Simulation summary

r2SCAN+rVV10 run on C8H20Cu4N2O18P4 in P-1 finished: occupation n_2p per N atom = 3.2, occupied N 2p band center relative to the valence band maximum = -5.42 eV, occupation n_1s per H atom = 0.5, occupied H 1s band center relative to the valence band maximum = -6.51 eV, occupation n_3d per Cu atom = 9.2, occupied Cu 3d band center relative to the valence band maximum = -2.11 eV